Calculated properties

Formula & Space group & Case & Functional & Remark & Result \\
\hline
the reaction SiF2I* → SiF2* + I* on Si-terminated tetragonal WSi2(112) & - & - & RPBE//rev-vdW-DF2 & the saddle has no imaginary mode on a rigid slab; the surface itself rearranges & activation energy from the adsorbed reactant 0.36 eV \\
hydroxylated monoclinic ZrO$_{2}$($\bar{1}$11) facet bearing 4.5 bridging OH groups per square nanometer & - & reaction O-H* + MoCl5 → O-MoCl4* + HCl at a full inhibitor layer of butanethiol (bound by BuSH + OH* → C4H9S* + H2O; 3.0 per nm²), less one molecule per cell,, 1.33 nm² cell, gas at 10 Pa & transition-state theory on rev-vdW-DF2//r2SCAN+rVV10 & not checked against measurements; from a constrained structure, not a true saddle; the true top may be higher; with estimated vibrations & log10 of the rate constant from the adsorbed state in s⁻¹ at 400 °C 1.9 \\
Al & No. 225 & freestanding 0.69-nm-thick (111)-oriented thin film, 3 atomic layers, with 7.3 O atoms/nm² adsorbed in an ordered layer on the top face & RPBE on rescaled r2SCAN geometries & this method missed its lab check on elements' work functions & electron work function W, mean of the top and bottom sides 4.02 eV \\
initially bare wurtzite-structure ZnO(10$\bar{1}$0) in which each of 8.9 O per nm² has been replaced by 2 F & - & reaction O(surface) + 2 HF(g) → 2 F(surface) + H2O(g), 1.34 nm² cell & r2SCAN+rVV10 & not checked against measurements & mean differential reaction energy over the range from zero to this coverage -1.59 eV; avg. reaction energy, initial coverage 6.0 nm⁻², final coverage as stated -1.29 eV \\